Calculated properties

bare cubic TaN(100), distorted, surface Ta atom (bonded to 5 N, and to Si of the adsorbate; 0.5 Å below the adsorbate-free surface's top heavy atom) beside intact adsorbed SiHCl3, coverage 0.65 per nm² by r2SCAN on r2SCAN+rVV10 geometries (remark: the thin slab distorts; the surface is metastable, as it has a lower form; partly dissociated, with a bond stretched by over 18%; at best metastable, as a reacted form is lower) -> ground-state Bader charge of Ta 1.75 e, final-state Bader charge of Ta, including the core-hole charge 1.23 e
niobium diboride [P6/mmm], vacancy-assisted Ta migration, on Nb's site, paired with a vacancy of Nb by DFT (r2SCAN) -> Bader charge on Ta at the saddle point 1.28 e, Ta magnetic moment at the saddle point 0.59 μ_B, relaxation volume at the saddle point 2.7 Å³, minimum Ta-B distance at the transition state 2.14 Å, minimum Ta-Nb distance at the transition state 2.74 Å
trimolybdenum silicide [Pm-3n], Ta_i diffusion by DFT (r2SCAN) -> Bader charge on Ta at the saddle point 0.36 e, Ta magnetic moment at the saddle point 0 μ_B, relaxation volume at the saddle point 28.9 Å³, minimum Ta-Mo distance at the transition state 2.27 Å, minimum Ta-Si distance at the transition state 2.48 Å
TiSi [Pnma], Ta migration by the interstitial mechanism, axes b < c < a by DFT (r2SCAN) -> Bader charge on Ta at the saddle point -0.18 e, Ta magnetic moment at the saddle point 0 μ_B, relaxation volume at the saddle point 28.0 Å³, minimum Ta-Ti distance at the transition state 2.14 Å, minimum Ta-Si distance at the transition state 2.43 Å
bare Ta(110) surface, surface Ta atom (bonded to 10 Ta, and to Al of the adsorbate; level with the adsorbate-free surface's top heavy atom) beside reacted AlMe3 (split into C2H5Al (on Ta), H (on Ta) and CH3 (on Ta)), coverage 0.81 per nm² by r2SCAN on r2SCAN+rVV10 geometries (remark: other products may be lower) -> ground-state Bader charge of Ta -0.27 e, final-state Bader charge of Ta, including the core-hole charge -1.17 e
iridium [Fm-3m], decohesion at a (111) layer of tantalum atoms substituting for iridium, 3.91 Ta per nm² or 1 per 4 primitive cells of the plane, neutral cell, cut between atomic planes 2.22 Å apart, with Ta in the crystal before cleaving by DFT (r2SCAN) -> Ta Bader charge 1.74 e, nearest Ta–Ir separation 2.718 Å, elongation along the sheet normal 0.08 Å
amorphous HfO2 with a surface OH density of 6.7 nm⁻², Ta atom (in Cl4Ta; bonded to 4 Cl, and to 2 O of the surface) of the adsorbed product of the step O-H* + TaCl5 → O-TaCl4* + HCl, coverage 0.84 per nm² by r2SCAN on r2SCAN+rVV10 geometries (remark: one small patch, and a learned potential made the glass; the product may have lower forms) -> ground-state Bader charge of Ta 2.69 e, final-state Bader charge of Ta, including the core-hole charge 2.46 e, Bader electrons gained by the adsorbate upon core-hole creation (overestimates the charge transfer) 0.47
single Ta atom on suspended pristine single-layer 1H-WSe2, 4% biaxial tension applied, where it lands by r2SCAN+rVV10 -> net Bader charge of Ta 0.78 e, Hirshfeld-partitioned spin magnetization on Ta 2.92 μ_B, total spin moment M_tot 5 μ_B, minimum Ta–Se separation 2.52 Å, minimum Ta–W separation 3.06 Å
additional tantalum atom in the amorphous W36Si14N50 matrix, relaxed from the largest voids, mean over sites by DFT (r2SCAN) (remark: a learned potential made the glass) -> Q_B(Ta), relaxed site 2.15 e, Bader volume of Ta at rest 12.2 Å³, m_Ta at the local minimum 0 μ_B, minimum interatomic distance to Ta at its resting site 2.00 Å
V2N [P-31m], Ta migration by the vacancy mechanism, on V's site, paired with a vacancy of V by DFT (r2SCAN) -> Bader charge on Ta at the saddle point 0.90 e, Ta magnetic moment at the saddle point 0.02 μ_B, relaxation volume at the saddle point 4.7 Å³, minimum Ta-N distance at the transition state 2.05 Å